First-principles data

Calculations on an In atom (bonded to 5 O; to 6 O without the defect; 2.36 Å from the defect) at an O vacancy (charge +2; the missing O was bonded to 2 In and 2 Zn; nearest metals In at 2.4 Å, Zn at 2.4 Å, In at 2.4 Å, Zn at 2.5 Å and Zn at 3.2 Å) in InGaZnO$_{4}$ quenched into the amorphous state at 270 K ps⁻¹ with LAK on r2SCAN geometries (remark: such values missed their lab check, which had only other elements; a learned potential made the glass) yield a QCC C_Q for In-115 of -286 MHz.